Simulation summary

When a neutral Ag interstitial in MgY4Ag5 in P4/mmm (40-atom cell, from the pure elements) is calculated with PET-MAD-S 1.6 (machine-learned potential), the formation energy is 1.65 eV. When the neutral H interstitial in Y8CTe3S3 in R-3m (supercell size: 30 atoms) is calculated with r2SCAN meta-GGA, the largest shift of a host atom is 0.112 Å. We ran DFT (PBEsol) on a (100)-oriented Pt2RhB surface in Pmmn (d_slab = 4.2 Å) and found that its density of states within about 0.2 eV of the Fermi level is 1.306 states/eV per atom. When SrZrO3 in Pnma is calculated with B3PW91, the calculated widest gap near the Fermi level is 5.611 eV and the calculated gap between filled and empty levels is 5.611 eV. We ran DFT-LDA on the (010) surface of Y2GeAs in Cmcm (11.1 Å film) and found that its density of states within about 0.2 eV of the Fermi level is 0.492 states/eV per atom. When the (110) surface of CoNiCu in P4mm (5.2 Å film) is calculated with HSE06 hybrid DFT (remark: doubtful: it includes the strain energy of another functional's geometry), the surface energy is 1.41 J/m². We ran r2SCAN meta-GGA on a neutral Cl self-interstitial in MnNaK2Cl6 in I4/m (supercell size: 30 atoms) (remark: doubtful) and found that its net spin moment of the cell is 11 μB. We ran r2SCAN meta-GGA on a Mg-for-Nb substitution in D022 Al3Nb in I4/mmm (1-in-9 replacement) and found that its substitution energy is 2.80 eV. When an Al-for-Ge substitution in Co3Mn2Ge in P-3m1 (1-in-6 replacement) is calculated with HSE06 hybrid DFT, the density of states within about 0.4 eV of the Fermi level is 0.420 states/eV per atom, the spin polarisation near the Fermi level is -25.36 %, the net spin moment of the cell is 63.88 μB and the largest spin moment on one atom is 3.551 μB. When a Bi-for-Sb substitution in Ga2YSb in P4/mmm (1-in-8 replacement) is calculated with DFT-LDA, the density of states within about 0.4 eV of the Fermi level is 0.378 states/eV per atom. We ran r2SCAN meta-GGA on a neutral Ca vacancy in CaLa2In in P4/mmm (32-atom cell, from the pure elements) and found that its formation energy is 0.54 eV. We ran r2SCAN meta-GGA on TlNbOF4 in C2 (remark: doubtful) and found that its electron effective mass is 2.34 electron masses. We ran PET-OMAD-S (machine-learned potential) on a S-for-Te substitution (6-fold site) in Nb3Te4 in P6_3/m (1-in-16 replacement) and found that its substitution energy is -1.27 eV. We ran r2SCAN meta-GGA on InAl2As2Sb in I-4m2 and found that its volume is 26.8 Å³ per atom. When Cr substituting for Sn (site 1 of 2) in SnS2 in R-3m (1 in 12) is calculated with r2SCAN+rVV10, the lattice constant a is 3.660 Å, the lattice constant c is 52.45 Å, the mean distance from the doped site to its 6 nearest neighbours is 2.434 Å and the change in volume per atom is -2.418 %. When a (010)-oriented VMoW2O8 surface in Cmm2 (d_slab = 6.8 Å) is calculated with r2SCAN meta-GGA, the electron affinity is 5.52 eV. When a 2D form of ordered In2S1.5Se1.5 in Pm (N = 2 layers) is calculated with r2SCAN+D3(BJ) (remark: doubtful), the work function is 4.42 eV. When a (001)-oriented Zn4Rh2Mg3 surface in C2/m (d_slab = 7.7 Å) is calculated with PET-OMat-S (machine-learned potential), the surface energy is 0.81 J/m². When the (100) surface of TaGa2Al in I4/mmm (11.4 Å film) is calculated with r2SCAN meta-GGA, the surface energy is 1.74 J/m². We ran MVS on Fe6PtPdNi2 in P4mm and found that its density of states within about 0.4 eV of the Fermi level is 0.704 states/eV per atom, its spin polarisation near the Fermi level is -63.57 % and its largest spin moment on one atom is 3.116 μB. When an In-for-Ga substitution (site 3 of 4) in Ga4B3As7 in Cm (1-in-12 replacement) is calculated with HSE06 hybrid DFT (remark: doubtful: the cell isn't fully relaxed), the calculated widest gap near the Fermi level is 0.745 eV and the calculated gap between filled and empty levels is 0.745 eV. We ran SevenNet-l3i5 (machine-learned potential) on SnNbS2Se2 in C2/m (remark: doubtful: it includes the strain energy of another functional's geometry) and found that its formation energy is -0.60 eV per atom. We ran HISS+SOC on a (11-20)-oriented CdTlAsBr6 surface in P312 (d_slab = 6.9 Å) and found that its electron affinity is 3.58 eV. When MnRbI3 in P-1 is calculated with TASK, the calculated widest gap near the Fermi level is 4.196 eV and the calculated gap between filled and empty levels is 4.196 eV. We ran HSE06 hybrid DFT on a (010)-oriented BiRuAs surface in P2_1/c (d_slab = 12.9 Å) and found that its density of states within about 0.2 eV of the Fermi level is 0.383 states/eV per atom. We ran DFT (PBEsol) on neutral Zr on the Ti site in Ti2ZrHf3N6 in P4/mmm (supercell size: 48 atoms) and found that its density of states within about 0.4 eV of the Fermi level is 0.370 states/eV per atom. We ran DFT (PBEsol) on ZnAg2Sr in R-3m and found that its bulk modulus is 47 GPa. We ran GAM on a (001)-oriented GaRh6Sc5 surface in Immm (d_slab = 20.0 Å) and found that its density of states within about 0.2 eV of the Fermi level is 0.498 states/eV per atom. We ran SG4 on the (010) surface of LaNi2Al5 in Immm (10.5 Å film) (remark: doubtful: it includes the strain energy of another functional's geometry) and found that its surface energy is 1.79 J/m². When Sn3ZrS6Te2 in Cm is calculated with r2SCAN meta-GGA, the lattice constant a is 13.28 Å, the lattice constant b is 7.962 Å and the lattice constant c is 13.06 Å. When a (010) film of LaPTe (about 8 Å thick (on the ordered crystal's own axes), with Se for the outermost Te) is calculated with optB88-vdW, the electron affinity is 4.09 eV. We ran HSE12 on neutral S on the W site in a sheet of ordered W0.5Mo0.5S1.5Se0.5 (supercell size: 36 atoms) (remark: doubtful) and found that its electron affinity is 4.83 eV.